Crystal	System	Functional	Remark	tr(ε^S)/3 (static, relative)	Minimum principal static dielectric constant (clamped, constant strain)	Median principal value of the static relative permittivity tensor, constant strain	Largest principal static relative permittivity ε^S
t-phase HfO2 (P42/nmc) doped with 3.12% Sc (cation-site basis) and 1.56% F (anion-site basis)	zero stress, one Hf31ScO63F special quasirandom structure (SQS)	DFT-PBEsol	the same calculation in r2SCAN+rVV10 missed its lab check; linear only in small fields; functionals disagree widely	108.1	18.2	112.2	193.8